## near-interface O vacancy with H incorporated in an amorphous Al<sub>2</sub>O<sub>3</sub>/bixbyite In<sub>2</sub>O<sub>3</sub>(001) stack, 1.9 Å from interface 1 on the amorphous Al<sub>2</sub>O<sub>3</sub> side
HISS results
remark: one site in one model; one charge is only metastable; the passivant doesn't stay bonded at the defect; includes a wider rearrangement of the stack; its depth differs with its charge; the same calculation in HSE06 missed its lab check
E(+3/+1) − E<sub>V</sub> in bixbyite In<sub>2</sub>O<sub>3</sub>: 4.41 eV